Simulation summary

| Compound | Case | Functional | Remark | Quadrupole coupling C_Q of ¹⁷O [MHz] |
|---|---|---|---|---|
| low-density a-InGaZnO4 (ρ = 5.24 g/cm³) | O atom (bonded to 3 In and 1 Zn; 2.85 Å from the defect) at an O vacancy (charge 0; the missing O was bonded to 2 In and 2 Zn; nearest metals In at 2.1 Å, In at 2.1 Å, Zn at 2.5 Å, Zn at 2.6 Å and Ga at 3.7 Å) | HSE06 on r²SCAN geometries | such values missed their lab check; a learned potential made the glass; includes a lasting rearrangement of the glass | -2.07 |